Calculated properties

1. clean Mo(110) surface, surface Mo atom (bonded to H and 10 Mo; level with the adsorbate-free surface's top heavy atom; one of 2 alike) beside reacted SiH3(NiPr2) (split into C6H16NSi (on Mo) and H (on Mo)), adsorbed at an areal density of 0.89/nm²: r2SCAN ΔSCF on r2SCAN+rVV10 geometries (remark: its lab check passed, but had no case like this; other products may be lower) core-level Mo 3d5/2 binding energy (from the Fermi level, calibrated to one measured line) 227.72 eV, core-level Mo 3d5/2 binding-energy shift (relative to the substrate's own line) -0.18 eV, initial-state part of the Mo 3d5/2 shift (relative to the substrate's own line) -0.09 eV, final-state (screening) part of the Mo 3d5/2 shift (relative to the substrate's own line) -0.09 eV